First-principles data

Compound & Symmetry & Case & Method & Remark & Result \\
\hline
third intermediate in the aqueous cleavage of the Si-N bond of Si(NH2)3-NHSiH3 (a cluster model of silicon nitride) by H3PO4 & - & 3 further explicit waters, etchant at 1 mol/L, associative path; at this point: adduct & ωB97M-V/SMD//B3LYP-D4 & - & Wiberg bond index (WBI) for the Si-N bond to the departing group 0.46; IAO net charge q(Si) of the central atom 1.75 e; intrinsic atomic orbital (IAO) charge of the departing nitrogen -0.94 e; Si-O WBO (newly formed bond) 0.71 \\
amorphous InGaZnO₄ & - & Ga atom (bonded to 5 O; 3.92 Å from the defect) at an O vacancy (charge +2; the missing O was bonded to 2 In and 1 Ga; nearest metals In at 2.3 Å, Ga at 2.9 Å, In at 3.0 Å, Ga at 3.7 Å and Ga at 3.8 Å) & r2SCAN & not checked against measurements; a learned potential made the glass; without the cell's charged background, about 0.2 eV higher per unit of positive charge; with the core hole its sign may differ & initial-state Ga 1s core-level binding energy shift relative to the Ga average in the defect-free film 0.01 eV; initial-state contribution to the Ga 1s binding energy shift, referenced to the same atom with no defect present -0.04 eV \\
amorphous mixed oxide of indium, gallium and zinc in the atomic proportions 1:1:4 & - & In atom (bonded to 6 O at 2.03 to 2.33 Å), defect-free, melt-quenched sample 3 & HSE06 on r2SCAN geometries & such values missed their lab check, which had only other elements; a learned potential made the glass & C_Q (e²qQ/h) of ¹¹⁵In -326 MHz \\
RhSi & No. 62 & stoichiometric compound & RPBE + transition-state theory with r2SCAN vibrations & the same calculation in r2SCAN missed its lab check on diffusion in compounds; a lower path may exist & activation energy for net-transport (non-tracer) diffusion of Si along the c axis at 300 °C 3.14 eV; log₁₀(Dc / cm² s⁻¹) for net Si transport at 100 °C (non-tracer) -42.4; log₁₀(Dc / cm² s⁻¹) for net Si transport at 300 °C (non-tracer) -27.6; log₁₀(Dc / cm² s⁻¹) for net Si transport at 400 °C (non-tracer) -23.5 \\
hydroxylated monoclinic HfO2(-111), with 2.3 terminal OH and 2.3 bridging OH per nm² & - & reaction OH* + EtSH → SEt* + H2O (surface group's replacement), 1.31 nm² cell & r2SCAN+rVV10 & - & ΔZPE‡ (transition state minus adsorbed state) -0.10 eV; zero-point vibrational energy (ZPVE) correction to the TS energy, relative to the separated reactants -0.03 eV; ZPE correction to the adsorption energy of the unreacted adsorbed state 0.06 eV; ΔZPE of reaction (separated reactants → separated products) 0.01 eV \\
Ti(CH3NCH2)(N(CH3)2)3 adsorbed on Al-terminated Al3Ti(110) & - & - & rev-vdW-DF2 & - & shortest Ti-Al distance (adsorbate Ti, surface Al) 3.05 Å; shortest C-Al distance (adsorbate C, surface Al) 2.15 Å; shortest N-Al distance (adsorbate N, surface Al) 1.96 Å; intra-adsorbate Ti–C bond length 2.43 Å; longest Ti-N bond length in the adsorbate 2.31 Å; longest C-N bond length in the adsorbate 1.48 Å \\
dissociative ionization of gas-phase IrOBr₄ by electron impact to give IrOBr₃⁺ + Br + 2e⁻ & - & - & CCSD(T)//ωB97X-D3(BJ) & not checked against measurements; some of this molecule's thresholds have a large triples correction & reaction threshold energy from thermochemistry at 0 K 10.36 eV \\
Si₄O₅N₂/Si(001) interface & - & O atom (bonded to 2 Si at 1.62 to 1.68 Å with an angle of 124°; 0.2 Å into the Si from the interface) in a stack & r2SCAN ΔSCF on HSE06 geometries & atoms' shifts narrowly missed their lab check; one small model of the interface; includes this model's interface dipole & core-level shift (CLS) of O 1s from its mean binding energy at interior sites of the amorphous Si₄O₅N₂ -1.12 eV \\
gas-phase dissociative electron attachment e⁻ + AlHEt2 → AlEt2 + H⁻ & - & - & ωB97M-V//ωB97X-D3(BJ) & not checked against measurements & reaction threshold energy from thermochemistry at 0 K 2.91 eV \\
α-cristobalite SiO₂(101) with 4.9 Q³ silanols/nm² & - & surface O atom (bonded to H and Si, and to Al of the adsorbate; donating an H bond to O; level with the adsorbate-free surface's top heavy atom) beside the adsorbed product of the step O-AlMe(OiPr)* + O3 → O-Al(OiPr)(CH2-OOOH)* (earlier: AlMe2(OiPr) monomer binds at O-H and loses Me as CH4), surface coverage 0.61 nm⁻² & r2SCAN on r2SCAN+rVV10 geometries & the product may have lower forms & Q_Bader of O (ground state) -1.55 e; Bader charge of O with the core hole (hole charge included) -0.90 e \\
amorphous Al₂O₃ with 7.2 OH per 100 Å² of surface & - & reaction O-H* + HfCpCl3 → O-HfCl3* + CpH (HfCpCl3 = trichloro(cyclopentadienyl)hafnium), cell footprint 1.11 nm² & ωB97M-V//r2SCAN+rVV10 & not checked against measurements; one patch of a glass that a learned potential made; other bonds change too; the slab has a lower form & energy change of reaction from isolated reactants to adsorbed products -1.21 eV; reaction energy including product desorption, relative to the separated reactants -0.68 eV; E_des of the gaseous product 0.53 eV \\
wurtzite GaN with Ca on 12.5% of the cation sites and compensating vacancies on 4.17% of the N sites & - & stress-free, one quasi-random Ga42Ca6N46 cell & r2SCAN+rVV10 & - & density 5.561 g/cm³ \\
amorphous In-Ga-Zn oxide (In:Ga:Zn = 4:1:1) & - & Zn atom (neighbours O at 1.87, 1.95, 1.96 and 2.09 Å; nearest metal In at 2.94 Å), defect-free, quenched sample 4 & LAK ΔSCF on r2SCAN geometries & not checked against measurements; a learned potential made the glass & Zn 2p XPS binding energy shift vs. the mean over Zn atoms in the defect-free film 0.29 eV \\
CH₃C(C)C(C)CH₂(a) → CH₂C(C)C(C)CH₂(a) + H(a) on the Ru(0001) facet & - & - & RPBE//rev-vdW-DF2 & not checked against measurements & reaction energy with each species adsorbed separately 0.23 eV \\
2×1-reconstructed clean Si(001) & - & reaction AsH3(g) → AsH2* + H* (dissociative adsorption) at the two atoms of one dimer (bare Ge and bare Ge), cell cross-section 2.36 nm² parallel to the surface & r2SCAN+rVV10 & this method missed its lab check on barriers; the adsorbed state is at another site & barrier height referenced to the adsorbed state 0.81 eV \\
indium zinc oxide (amorphous, 1 In per 3 Zn) & - & O atom (bonded to 1 In and 3 Zn at 1.95 to 2.08 Å), defect-free, melt-quenched sample 3 & LAK on r2SCAN geometries & such values missed their lab check; a learned potential made the glass & ¹⁷O C_Q 1.94 MHz \\
clean anatase TiO₂(101) & - & N atom (in C6H18HfN3; bonded to 2 C and Hf) of the adsorbed product of the step Hf(NMe2)4 → Hf(NMe2)3* + NMe2*, surface coverage 0.86 nm⁻² & PBEsol ΔSCF on r2SCAN+rVV10 geometries & its lab check passed, but had no case like this; the product may have lower forms & nitrogen 1s ionisation energy referred to the adsorbate-free surface's vacuum level after calibration against a single measured line 403.46 eV \\
W(NH₂) + Cl⁺ + 2e⁻ channel in the electron ionization of gas-phase WCl(NH₂) & - & - & CCSD(T)//ωB97X-D3(BJ) & not checked against measurements; a ground state's spin is unsure & reaction threshold energy from thermochemistry at 0 K 17.42 eV \\
polar orthorhombic (Pca21) ZrO2 with Gd on 6.25% of the cation sites and compensating vacancies on 1.56% of the O sites & - & clamped to the polar phase's (001) plane at +2% biaxial strain, in its own lowest orientation, one quasi-random Zr30Gd2O63 cell & r2SCAN+rVV10 & not checked against measurements; 4f levels left out & calculated VBM–CBM gap (counting any defect levels) 3.9 eV \\
lone Pt atom on free-standing trigonal-prismatic (1H) monolayer MoS₂ with two O replacing the stacked S pair of one column & - & - & RPBE on r2SCAN+rVV10 geometries & not checked against measurements & activation energy for penetration of the sheet from the site where it lands 4.31 eV \\
180° DW parallel to (10-10) in R3c LiTaO₃ & - & X wall, -2% biaxial strain perpendicular to the polar axis & r2SCAN+rVV10 & - & mean Li bond length in the bulk-like region of a domain 2.101 Å; mean Ta bond length in the bulk-like region of a domain 1.984 Å; avg. Li bond length, DW region 2.117 Å; avg. Ta bond length, DW region 1.978 Å; Li mean bond length (moving domain wall, transition state) 2.102 Å; Ta mean bond length (moving domain wall, transition state) 1.977 Å \\
gas-phase oxidative addition of CH₃OH to Pt(CH₃)₂ to form PtH(CH₃O)(CH₃)₂ & - & - & CCSD(T)//ωB97X-D3(BJ) & the same calculation in ωB97M-V missed its lab check on transition metals' reaction enthalpies & ΔH of reaction at 298 K -11.3 kJ mol⁻¹ \\
gaseous Fe(C2H4)(CO)4 & - & - & ωB97M-V//PBE0-D3(BJ) & - & multiplicity (2S + 1) of the ground state 1 \\
gaseous BMe(OMe)2 & - & name: dimethoxy(methyl)borane & ωB97X-D3(BJ) & - & zero-point energy 3.474 eV \\
gaseous C5Me5H & - & name: pentamethylcyclopentadiene & binary-encounter-Bethe (BEB) theory on Hartree-Fock orbitals with an ωB97M-V threshold & not checked against measurements & rate coefficient for ionization by electron impact (Maxwell–Boltzmann distribution, k_BT_e = 2 eV) 1e-15 m³/s; rate coefficient for ionization by electron impact (Maxwell–Boltzmann distribution, k_BT_e = 3 eV) 5.9e-15 m³/s; rate coefficient for ionization by electron impact (Maxwell–Boltzmann distribution, k_BT_e = 5 eV) 3.3e-14 m³/s; rate coefficient for ionization by electron impact (Maxwell–Boltzmann distribution, k_BT_e = 10 eV) 1.7e-13 m³/s \\
substoichiometric polar Pca2_1 HfO₂ with uncompensated oxygen vacancies occupying 3.12% of the O sublattice & - & shift-across path via Pbcm (O crosses the cation planes), homogeneous reversal, Hf₃₂O₆₂ cell, zero stress & PBEsol & not checked against measurements & activation barrier for ferroelectric switching 146.9 meV per formula unit; end-point energy difference of the switching path (final minus initial) at fixed dopant arrangement 0.0 meV per formula unit; Psp (half the switching charge along c) 66.5 μC cm⁻² \\
Y₅Ni₂Bi & No. 140 & r²SCAN geometry & LAK + Boltzmann transport with a constant mean free path & not checked against measurements & three-axis average of the transverse orbital MR at a field-mean free path product of 100 T nm 5.9 %; three-axis average of the transverse orbital MR at a field-mean free path product of 1000 T nm 120 %; orbital contribution to the longitudinal magnetoresistance at Bλ = 100 T nm, averaged over x, y and z 3.3 %; orbital contribution to the longitudinal magnetoresistance at Bλ = 1000 T nm, averaged over x, y and z 35 % \\
bixbyite Dy₂O₃ & - & interstitial N & HSE06 & a lower state may be missing; a further charge may be stable; this method missed its lab check & highest stable defect charge state 3 e \\
first transition state in the aqueous cleavage of the Si-N bond of Si(NH2)(OH)2-NH2 (a cluster model of silicon nitride) by HF with H3O⁺ & - & 3 further explicit waters, etchant at 1 mol/L, its parts already together, associative path; at this point: Si-O forms & B3LYP-D4/C-PCM & - & Si–N(leaving group) distance 1.846 Å; imaginary frequency (absolute value) 70 1/cm; Si-O distance (forming bond) 2.718 Å; angle between the incoming and leaving groups at the reaction center 168 degrees \\
Si(100)-(2×1), with one H on each dimer atom & - & reaction Si-H* + Si3H8 → Si-SiH3* + SiH3(SiH3), 1.18 nm² cell, gas at 10 Pa & transition-state theory on ωB97M-V//r2SCAN+rVV10 & r2SCAN+rVV10 missed its lab check on sticking probabilities & log10 of the net turnover frequency in s⁻¹ at 150 °C, neglecting competing reactions -24.8; log10 of the net turnover frequency in s⁻¹ at 250 °C, neglecting competing reactions -20.1; log10 of the net turnover frequency in s⁻¹ at 350 °C, neglecting competing reactions -16.9; log10 of the net turnover frequency in s⁻¹ at 450 °C, neglecting competing reactions -14.5 \\
Al(C₂H₅)₂Br* → Al(C₂H₅)Br* + C₂H₅* reaction on aluminum-terminated γ-TiAl(110) & - & - & harmonic transition-state theory on optB88-vdW//rev-vdW-DF2 & the same calculation in rev-vdW-DF2 missed its lab check on barriers; no saddle, as the path falls straight to the products & log10(kf/s⁻¹) at 200 °C 12.9; log10(kf/s⁻¹) at 300 °C 12.8; log10(kf/s⁻¹) at 400 °C 12.8; base-10 logarithm of the per-site reverse rate constant in s⁻¹ at 300 °C and unit coverages 11.2; common logarithm of the reaction probability per molecule striking the surface from the gas at 300 °C 0.0 \\
the gas-phase dissociative electron attachment e⁻ + TaO(OMe)2 → TaO(OMe)⁻ + OCH3 & - & - & CCSD(T)//ωB97X-D3(BJ) & not checked against measurements & reaction threshold energy from thermochemistry at 0 K 3.92 eV \\